When P42/mnm SnO2(100) on Pmc21 ScAlN2(010) [wurtzite (10-10)] is calculated with r2SCAN+rVV10 with HSE06 band edges, the VBO (SnO2 − ScAlN2) is -1.47 eV and the CBO (SnO2 − ScAlN2) is -2.83 eV.